Relaxed structures from a DFT study of (CH3)3CNH2 adsorbed on Rh(111) precovered with 3.0 PF3 per nm²

They can include metastable forms and reference structures, such as a clean host or a free molecule. Learned potentials proposed many of the starting structures, and made any amorphous part.

A slab (C4F9H11NP3Rh64), relaxed in rev-vdW-DF2 with the first 32 atoms held:
92
Lattice="10.7803 0 0 -5.3901 9.336 0 0 0 25" pbc="T T F"
Rh 0 1.556 6
Rh 2.695 1.556 6
Rh 5.39 1.556 6
Rh 8.085 1.556 6
Rh -1.347 3.89 6
Rh 1.347 3.89 6
Rh 4.043 3.89 6
Rh 6.738 3.89 6
Rh -2.695 6.224 6
Rh 0 6.224 6
Rh 2.695 6.224 6
Rh 5.39 6.224 6
Rh -4.043 8.558 6
Rh -1.348 8.558 6
Rh 1.348 8.558 6
Rh 4.043 8.558 6
Rh 1.347 0.778 8.2
Rh 4.043 0.778 8.2
Rh 6.738 0.778 8.2
Rh 9.433 0.778 8.2
Rh 0 3.112 8.2
Rh 2.695 3.112 8.2
Rh 5.39 3.112 8.2
Rh 8.085 3.112 8.2
Rh -1.347 5.446 8.2
Rh 1.347 5.446 8.2
Rh 4.043 5.446 8.2
Rh 6.738 5.446 8.2
Rh -2.695 7.78 8.2
Rh 0 7.78 8.2
Rh 2.695 7.78 8.2
Rh 5.39 7.78 8.2
Rh -1.349 2.334 10.35
Rh 2.692 0.001 10.384
Rh 5.381 -0.001 10.382
Rh 10.776 0.002 10.378
Rh 1.345 2.339 10.379
Rh 4.037 2.337 10.358
Rh 6.733 2.341 10.384
Rh -0.001 4.676 10.368
Rh 2.687 4.669 10.386
Rh 5.391 4.668 10.396
Rh 8.081 4.671 10.374
Rh -1.347 7.007 10.371
Rh 1.346 7.004 10.357
Rh 4.038 7.012 10.388
Rh 6.73 7.005 10.356
Rh 2.686 9.335 10.37
Rh -0.012 1.565 12.523
Rh 2.69 1.561 12.524
Rh 5.379 1.567 12.524
Rh 8.074 1.568 12.506
Rh -1.357 3.891 12.501
Rh 4.037 3.89 12.527
Rh -2.713 6.229 12.507
Rh -0.004 6.231 12.527
Rh 2.681 6.233 12.526
Rh 5.386 6.227 12.533
Rh -4.05 8.56 12.528
Rh 1.34 8.56 12.527
Rh 1.335 3.895 12.712
Rh 6.737 3.892 12.682
Rh -1.354 8.556 12.713
Rh 4.034 8.571 12.715
P 1.171 3.887 14.832
N 7.149 3.872 14.804
P -1.375 8.42 14.835
P 3.972 8.778 14.83
H 7.667 2.989 14.924
H 7.856 4.615 14.901
H 4.895 5.412 14.912
H 4.61 2.869 14.954
F 8.729 0.736 15.523
F -0.217 4.204 15.549
F -1.957 7.128 15.566
F 3.223 0.149 15.696
F 1.497 2.574 15.653
F 2.052 4.877 15.702
F 3.193 7.717 15.709
F -0.017 8.489 15.652
F 5.317 8.775 15.669
H 5.718 1.871 15.938
C 5.194 2.84 15.892
C 5.476 5.348 15.852
H 6.198 6.179 15.877
C 6.179 4 15.953
H 4.488 2.889 16.733
H 4.77 5.476 16.685
C 7.011 3.929 17.243
H 7.547 2.97 17.315
H 7.747 4.746 17.284
H 6.354 4.019 18.12

A slab (C4F9H11NP3Rh64), relaxed in rev-vdW-DF2 with the first 32 atoms held:
92
Lattice="10.7803 0 0 -5.3901 9.336 0 0 0 25" pbc="T T F"
Rh 0 1.556 6
Rh 2.695 1.556 6
Rh 5.39 1.556 6
Rh 8.085 1.556 6
Rh -1.347 3.89 6
Rh 1.347 3.89 6
Rh 4.043 3.89 6
Rh 6.738 3.89 6
Rh -2.695 6.224 6
Rh 0 6.224 6
Rh 2.695 6.224 6
Rh 5.39 6.224 6
Rh -4.043 8.558 6
Rh -1.348 8.558 6
Rh 1.348 8.558 6
Rh 4.043 8.558 6
Rh 1.347 0.778 8.2
Rh 4.043 0.778 8.2
Rh 6.738 0.778 8.2
Rh 9.433 0.778 8.2
Rh 0 3.112 8.2
Rh 2.695 3.112 8.2
Rh 5.39 3.112 8.2
Rh 8.085 3.112 8.2
Rh -1.347 5.446 8.2
Rh 1.347 5.446 8.2
Rh 4.043 5.446 8.2
Rh 6.738 5.446 8.2
Rh -2.695 7.78 8.2
Rh 0 7.78 8.2
Rh 2.695 7.78 8.2
Rh 5.39 7.78 8.2
Rh -1.349 2.334 10.35
Rh 2.692 0.001 10.384
Rh 5.381 -0.001 10.382
Rh 10.776 0.002 10.378
Rh 1.345 2.339 10.379
Rh 4.037 2.337 10.358
Rh 6.733 2.341 10.383
Rh -0.001 4.676 10.369
Rh 2.687 4.669 10.386
Rh 5.391 4.668 10.396
Rh 8.081 4.671 10.375
Rh -1.347 7.007 10.371
Rh 1.346 7.004 10.357
Rh 4.038 7.012 10.388
Rh 6.73 7.005 10.356
Rh 2.686 9.335 10.37
Rh -0.012 1.565 12.523
Rh 2.69 1.56 12.524
Rh 5.379 1.567 12.523
Rh 8.074 1.568 12.506
Rh -1.357 3.891 12.501
Rh 4.037 3.89 12.527
Rh -2.712 6.228 12.507
Rh -0.004 6.231 12.527
Rh 2.681 6.233 12.526
Rh 5.386 6.227 12.533
Rh -4.05 8.56 12.528
Rh 1.34 8.56 12.527
Rh 1.335 3.895 12.712
Rh 6.737 3.892 12.682
Rh -1.354 8.556 12.713
Rh 4.034 8.571 12.715
P 1.177 3.887 14.832
N 7.145 3.869 14.804
P -1.373 8.421 14.834
P 3.971 8.778 14.83
H 4.593 2.897 14.946
H 7.654 2.981 14.925
H 7.858 4.606 14.903
H 4.909 5.435 14.91
F 8.732 0.738 15.522
F -0.203 4.228 15.553
F -1.949 7.127 15.566
F 3.22 0.146 15.696
F 1.482 2.567 15.651
F 2.078 4.859 15.701
F 3.188 7.719 15.708
F -0.016 8.497 15.651
F 5.315 8.77 15.67
H 5.686 1.882 15.929
C 5.175 2.857 15.885
C 5.487 5.361 15.852
H 6.218 6.184 15.881
C 6.173 4.006 15.952
H 4.467 2.913 16.725
H 4.78 5.495 16.683
C 7.001 3.921 17.243
H 7.525 2.955 17.314
H 7.748 4.729 17.288
H 6.343 4.016 18.119

A slab (C4F9H11NP3Rh64), relaxed in rev-vdW-DF2 with the first 32 atoms held:
92
Lattice="10.7803 0 0 -5.3901 9.336 0 0 0 25" pbc="T T F"
Rh 0 1.556 6
Rh 2.695 1.556 6
Rh 5.39 1.556 6
Rh 8.085 1.556 6
Rh -1.347 3.89 6
Rh 1.347 3.89 6
Rh 4.043 3.89 6
Rh 6.738 3.89 6
Rh -2.695 6.224 6
Rh 0 6.224 6
Rh 2.695 6.224 6
Rh 5.39 6.224 6
Rh -4.043 8.558 6
Rh -1.348 8.558 6
Rh 1.348 8.558 6
Rh 4.043 8.558 6
Rh 1.347 0.778 8.2
Rh 4.043 0.778 8.2
Rh 6.738 0.778 8.2
Rh 9.433 0.778 8.2
Rh 0 3.112 8.2
Rh 2.695 3.112 8.2
Rh 5.39 3.112 8.2
Rh 8.085 3.112 8.2
Rh -1.347 5.446 8.2
Rh 1.347 5.446 8.2
Rh 4.043 5.446 8.2
Rh 6.738 5.446 8.2
Rh -2.695 7.78 8.2
Rh 0 7.78 8.2
Rh 2.695 7.78 8.2
Rh 5.39 7.78 8.2
Rh 0 0.006 10.38
Rh 2.687 0.003 10.363
Rh -1.347 2.332 10.358
Rh 1.343 2.342 10.381
Rh 4.033 2.329 10.361
Rh 6.742 2.336 10.353
Rh -2.688 4.674 10.371
Rh 0.006 4.67 10.377
Rh 2.678 4.673 10.37
Rh 5.382 4.679 10.355
Rh -4.042 7.006 10.382
Rh -1.362 6.992 10.384
Rh 1.335 7.019 10.388
Rh 4.045 7.005 10.353
Rh -0.005 9.325 10.39
Rh 2.685 9.332 10.377
Rh 2.712 1.557 12.516
Rh 5.375 1.577 12.523
Rh 8.059 1.586 12.497
Rh -1.352 3.873 12.528
Rh 4.049 3.896 12.515
Rh 6.716 3.882 12.503
Rh -0.007 6.24 12.521
Rh 2.703 6.24 12.511
Rh 5.36 6.204 12.515
Rh -1.377 8.564 12.531
Rh -0.015 1.572 12.599
Rh -4.048 8.565 12.615
Rh 4.024 8.555 12.567
Rh 1.352 3.9 12.724
Rh -2.713 6.208 12.721
Rh 1.331 8.577 12.691
P 5.33 9.329 14.406
H 5.546 1.701 14.708
P -2.834 5.901 14.831
N 1.545 8.559 14.838
P 1.506 3.957 14.85
H -1.152 8.89 14.925
H 2.531 8.828 14.96
H 1.502 7.557 15.065
F 9.579 0.8 15.285
F 5.095 7.986 15.301
F 1.136 0.523 15.359
F 6.907 4.871 15.445
H 7.176 1.847 15.451
C 6.158 1.459 15.609
F 2.749 3.296 15.575
F -1.561 5.362 15.612
F 1.595 5.366 15.603
F 0.387 3.337 15.766
F -3.151 7.093 15.81
C -0.665 8.755 15.912
C 0.753 9.3 15.894
H -0.67 7.686 16.163
H 5.697 2.011 16.442
H -1.28 9.288 16.651
H 7.868 0.073 17.238
C 1.45 9.017 17.236
H 1.485 7.935 17.438
H 6.285 0.162 18.054

A slab (C4F9H11NP3Rh64), relaxed in rev-vdW-DF2 with the first 32 atoms held:
92
Lattice="10.7803 0 0 -5.3901 9.336 0 0 0 25" pbc="T T F"
Rh 0 1.556 6
Rh 2.695 1.556 6
Rh 5.39 1.556 6
Rh 8.085 1.556 6
Rh -1.347 3.89 6
Rh 1.347 3.89 6
Rh 4.043 3.89 6
Rh 6.738 3.89 6
Rh -2.695 6.224 6
Rh 0 6.224 6
Rh 2.695 6.224 6
Rh 5.39 6.224 6
Rh -4.043 8.558 6
Rh -1.348 8.558 6
Rh 1.348 8.558 6
Rh 4.043 8.558 6
Rh 1.347 0.778 8.2
Rh 4.043 0.778 8.2
Rh 6.738 0.778 8.2
Rh 9.433 0.778 8.2
Rh 0 3.112 8.2
Rh 2.695 3.112 8.2
Rh 5.39 3.112 8.2
Rh 8.085 3.112 8.2
Rh -1.347 5.446 8.2
Rh 1.347 5.446 8.2
Rh 4.043 5.446 8.2
Rh 6.738 5.446 8.2
Rh -2.695 7.78 8.2
Rh 0 7.78 8.2
Rh 2.695 7.78 8.2
Rh 5.39 7.78 8.2
Rh -1.349 2.335 10.35
Rh 2.692 0.001 10.384
Rh 5.381 -0.001 10.381
Rh 10.776 0.002 10.378
Rh 1.344 2.339 10.379
Rh 4.037 2.337 10.357
Rh 6.733 2.341 10.383
Rh -0.001 4.676 10.369
Rh 2.687 4.669 10.385
Rh 5.39 4.668 10.396
Rh 8.081 4.671 10.375
Rh -1.347 7.007 10.371
Rh 1.346 7.004 10.357
Rh 4.038 7.012 10.389
Rh 6.73 7.005 10.356
Rh 2.686 9.335 10.369
Rh -0.012 1.565 12.523
Rh 2.689 1.56 12.524
Rh 5.379 1.566 12.523
Rh 8.074 1.568 12.506
Rh -1.357 3.891 12.501
Rh 4.037 3.89 12.527
Rh -2.713 6.229 12.508
Rh -0.004 6.231 12.527
Rh 2.681 6.234 12.526
Rh 5.386 6.228 12.533
Rh -4.05 8.559 12.528
Rh 1.34 8.56 12.526
Rh 1.335 3.895 12.712
Rh 6.736 3.892 12.681
Rh -1.354 8.556 12.712
Rh 4.034 8.572 12.715
P 1.181 3.891 14.832
N 7.136 3.865 14.805
P -1.369 8.43 14.834
P 3.964 8.786 14.829
H 4.56 2.955 14.942
H 7.624 2.966 14.93
H 7.867 4.586 14.904
H 4.937 5.482 14.898
F 8.721 0.746 15.516
F -0.205 4.205 15.554
F -1.922 7.129 15.572
F -0.012 8.531 15.649
F 3.208 0.145 15.693
F 1.516 2.58 15.654
F 2.063 4.885 15.697
F 3.183 7.728 15.709
F 5.306 8.784 15.672
C 5.509 5.398 15.844
H 5.629 1.915 15.924
C 5.141 2.902 15.882
C 6.165 4.028 15.948
H 6.257 6.205 15.875
H 4.435 2.973 16.722
H 4.8 5.548 16.67
C 6.986 3.928 17.244
H 7.487 2.95 17.319
H 7.751 4.719 17.287
H 6.327 4.042 18.116

A slab (C4F9H11NP3Rh64), relaxed in rev-vdW-DF2 with the first 32 atoms held:
92
Lattice="10.7803 0 0 -5.3901 9.336 0 0 0 25" pbc="T T F"
Rh 0 1.556 6
Rh 2.695 1.556 6
Rh 5.39 1.556 6
Rh 8.085 1.556 6
Rh -1.347 3.89 6
Rh 1.347 3.89 6
Rh 4.043 3.89 6
Rh 6.738 3.89 6
Rh -2.695 6.224 6
Rh 0 6.224 6
Rh 2.695 6.224 6
Rh 5.39 6.224 6
Rh -4.043 8.558 6
Rh -1.348 8.558 6
Rh 1.348 8.558 6
Rh 4.043 8.558 6
Rh 1.347 0.778 8.2
Rh 4.043 0.778 8.2
Rh 6.738 0.778 8.2
Rh 9.433 0.778 8.2
Rh 0 3.112 8.2
Rh 2.695 3.112 8.2
Rh 5.39 3.112 8.2
Rh 8.085 3.112 8.2
Rh -1.347 5.446 8.2
Rh 1.347 5.446 8.2
Rh 4.043 5.446 8.2
Rh 6.738 5.446 8.2
Rh -2.695 7.78 8.2
Rh 0 7.78 8.2
Rh 2.695 7.78 8.2
Rh 5.39 7.78 8.2
Rh 2.688 0.01 10.36
Rh 5.392 0.003 10.377
Rh 8.078 0.001 10.373
Rh 10.77 0.005 10.376
Rh 1.346 2.343 10.379
Rh 4.042 2.334 10.359
Rh 6.738 2.332 10.38
Rh 9.425 2.332 10.35
Rh 0.003 4.674 10.371
Rh 2.689 4.671 10.389
Rh 5.392 4.662 10.396
Rh 8.076 4.662 10.382
Rh -1.345 6.998 10.361
Rh 1.345 7.01 10.36
Rh 4.034 7.011 10.385
Rh 6.729 7.002 10.357
Rh -0.008 1.566 12.521
Rh 2.673 1.559 12.518
Rh 8.097 1.573 12.5
Rh -1.355 3.894 12.505
Rh 4.043 3.887 12.531
Rh -2.706 6.239 12.527
Rh -0.016 6.224 12.519
Rh 2.68 6.241 12.526
Rh 5.38 6.227 12.524
Rh -4.031 8.563 12.518
Rh 5.361 1.569 12.591
Rh -1.379 8.55 12.586
Rh 1.331 8.555 12.62
Rh 1.34 3.898 12.716
Rh 6.738 3.896 12.686
Rh 4.042 8.57 12.715
P -0.106 9.3 14.421
N 7.013 3.641 14.807
P 1.244 3.895 14.842
H -3.398 6.372 14.77
P 4.138 8.731 14.84
H 8.007 3.374 14.877
H 4.981 5.471 14.918
H 6.496 2.775 15.016
F 4.089 0.627 15.297
F 6.423 0.709 15.349
F -0.057 7.962 15.331
F 9.283 0.787 15.56
F -0.16 3.804 15.589
F 5.495 8.385 15.585
F 1.965 2.757 15.667
F 1.812 5.123 15.66
H -2.097 5.589 15.729
C -3.164 5.856 15.726
F 3.193 7.857 15.752
C 6.728 4.631 15.911
C 5.246 4.98 15.875
H 4.622 4.077 15.973
H -3.34 6.587 16.528
H 4.99 5.669 16.692
C 7.075 3.924 17.232
H 8.137 3.632 17.256
H 6.461 3.021 17.369
H 6.888 4.599 18.079

A slab (F9P3Rh64), relaxed in rev-vdW-DF2 with the first 32 atoms held:
76
Lattice="10.7803 0 0 -5.3901 9.336 0 0 0 25" pbc="T T F"
Rh 0 1.556 6
Rh 2.695 1.556 6
Rh 5.39 1.556 6
Rh 8.085 1.556 6
Rh -1.347 3.89 6
Rh 1.347 3.89 6
Rh 4.043 3.89 6
Rh 6.738 3.89 6
Rh -2.695 6.224 6
Rh 0 6.224 6
Rh 2.695 6.224 6
Rh 5.39 6.224 6
Rh -4.043 8.558 6
Rh -1.348 8.558 6
Rh 1.348 8.558 6
Rh 4.043 8.558 6
Rh 1.347 0.778 8.2
Rh 4.043 0.778 8.2
Rh 6.738 0.778 8.2
Rh 9.433 0.778 8.2
Rh 0 3.112 8.2
Rh 2.695 3.112 8.2
Rh 5.39 3.112 8.2
Rh 8.085 3.112 8.2
Rh -1.347 5.446 8.2
Rh 1.347 5.446 8.2
Rh 4.043 5.446 8.2
Rh 6.738 5.446 8.2
Rh -2.695 7.78 8.2
Rh 0 7.78 8.2
Rh 2.695 7.78 8.2
Rh 5.39 7.78 8.2
Rh 2.688 0.003 10.382
Rh 10.774 0.003 10.381
Rh -1.347 2.334 10.361
Rh 1.344 2.338 10.381
Rh 4.034 2.334 10.36
Rh 6.733 2.326 10.362
Rh -2.691 4.677 10.362
Rh 0 4.673 10.38
Rh 2.681 4.673 10.379
Rh 5.374 4.677 10.363
Rh -4.048 7.01 10.36
Rh -1.346 7.012 10.379
Rh 1.343 7.005 10.359
Rh 4.033 7.012 10.379
Rh -0.008 9.331 10.378
Rh 2.691 9.332 10.38
Rh -0.018 1.564 12.524
Rh 2.69 1.566 12.527
Rh 5.387 1.577 12.526
Rh 8.065 1.58 12.525
Rh -1.378 3.896 12.528
Rh 4.055 3.894 12.525
Rh 6.73 3.895 12.521
Rh -2.715 6.216 12.524
Rh -0.01 6.232 12.528
Rh 2.684 6.229 12.525
Rh 5.392 6.212 12.527
Rh -4.05 8.558 12.527
Rh 1.34 8.563 12.528
Rh 1.339 3.894 12.706
Rh -1.355 8.564 12.704
Rh 4.036 8.561 12.706
P 1.326 3.897 14.843
P -1.365 8.572 14.842
P 4.03 8.566 14.843
F 3.325 0.419 15.616
F 8.717 0.407 15.621
F 0.659 2.695 15.619
F 2.693 3.925 15.628
F 0.612 5.072 15.617
F -2.038 7.379 15.621
F 3.36 7.367 15.62
F 0.006 8.591 15.622
F 5.401 8.584 15.624
